NaZnGa8 (space group No. 12) was studied in rVV10, where its calculated band gap equals 0.0 eV.